We ran HSE06 on a defect pair of a zinc-for-aluminum substitution and a zinc-for-aluminum substitution in alpha-Al2O3 (charge +1, spin 3/2, about C1 symmetry, nucleus: O with 2 Al at 1.87 to 1.95 Å and 2 Zn at 1.99 to 2.05 Å, with the most spin) (remark: the ground state is unsure) and found that its principal ¹⁷O hyperfine value (smallest in size) is 15.4 MHz, its principal ¹⁷O hyperfine value (middle in size) is 18.7 MHz, its principal ¹⁷O hyperfine value (largest in size) is -52.8 MHz and its core-polarization part of the isotropic ¹⁷O hyperfine coupling is 20.8 MHz.